Computed values

CoNi5S8 (F-43m), Se substitutional on S (Se_S) (next to 4 Ni), Se doping level: 12.5% | LDA | D(E) averaged from about 0.4 eV below to about 0.4 eV above E_F 0.614 states/eV per atom
alpha-NbPd3, Li substitutional on Pd (Li_Pd) (site 1 of 2), Li doping level: 16.7% | LDA | D(E) averaged from about 0.4 eV below to about 0.4 eV above E_F 0.595 states/eV per atom
L12 ZrRh3 (Pm-3m) | AM05 | D(E) averaged from about 0.4 eV below to about 0.4 eV above E_F 0.955 states/eV per atom
Rh2Pt (P-3m1), Ir substituting for Pt, 1 in 9 | r²SCAN | D(E) averaged from about 0.4 eV below to about 0.4 eV above E_F 1.462 states/eV per atom